Simulation summary

We ran r²SCAN molecular dynamics on the recoil ejection of HfF from the surface of fluorine-modified monoclinic HfO$_{2}$($\bar{1}$11) (formerly bare, O substituted by 2 F, 1.5 per nm²) (E$_{kick}$ = 25.41 eV away from the surface along its normal, on HfF as a whole incl. bridging ligands, single run, 6 Hf-O and 1 F-Hf anchoring bonds, Hf 1.93 Å below the topmost atom, 1.31 nm² cell, 0 K, fragment tracked as kicked atoms with attached ligands, dissociated ones removed) and found that its sphere-projected magnetic moment of the leaving fragment at 90.25 fs is 0.00 Bohr magnetons, its sphere-projected magnetic moment of the leaving fragment at 108.13 fs is 0.00 Bohr magnetons, its sphere-projected magnetic moment of the leaving fragment at 130.89 fs is 0.00 Bohr magnetons, its sphere-projected magnetic moment of the leaving fragment at 155.18 fs is 0.00 Bohr magnetons, its sphere-projected magnetic moment of the leaving fragment at 177.11 fs is 0.02 Bohr magnetons and its sphere-projected magnetic moment of the leaving fragment at 205.31 fs is 0.03 Bohr magnetons.